DFT results

According to HSE06 hybrid DFT, monoclinic V₂U₂O₁₁ (space group P2₁/c) has a net magnetization of 0.00 μB/atom. At the r2SCAN meta-GGA level, tetragonal VCuSr₂O₃S (space group P4/nmm) (remark: the magnetic order is undecided) shows a net magnetization of 0.00 μB/atom. According to r2SCAN+rVV10, tetragonal BeCd₄S₅ (space group I-4) has a net magnetization of 0.00 μB/atom. According to r2SCAN meta-GGA, rhombohedral Tl₂O₃ (space group R-3c) has a net magnetization of 0.00 μB/atom. At the r2SCAN meta-GGA level, Ni9Pt2Sb (space group P-3m1) shows a net magnetization of 0.51 μB/atom. According to r2SCAN meta-GGA, monoclinic TiAg₂O₃ (space group C2/c) has a net magnetization of 0.00 μB/atom. According to r2SCANh, CaTi4N6 (space group Cmcm) has a net magnetization of 0.00 μB/atom. At the r2SCAN meta-GGA level, tetragonal GaInMgS₄ (space group I-4) shows a net magnetization of 0.00 μB/atom. At the r2SCAN meta-GGA level, cubic Ir₂AgS₄ (space group Fd-3m) shows a net magnetization of 0.00 μB/atom. At the r2SCAN meta-GGA level, monoclinic Al₃Ca₂Ge (space group Cm) shows a net magnetization of 0.00 μB/atom. At the r2SCAN meta-GGA level, Sr2Ca3Pb3 (space group P63/mcm) shows a net magnetization of 0.00 μB/atom. According to r2SCAN+rVV10, monoclinic WRb₂O₄ (space group C2/m) has a net magnetization of 0.00 μB/atom. According to r2SCAN+rVV10, tetragonal IrIn₇As₈S₃₂ (space group I-4) (remark: the magnetic order is undecided) has a net magnetization of 0.04 μB/atom. At the HSE06 hybrid DFT level, MgCN3H3 (space group P63/m) shows a net magnetization of 0.00 μB/atom. At the r2SCAN meta-GGA level, tetragonal Ag₂Mg₂Li (space group I4/mmm) shows a net magnetization of 0.00 μB/atom. At the r2SCAN meta-GGA level, monoclinic InZnAgSe₃ (space group Cm) shows a net magnetization of 0.00 μB/atom.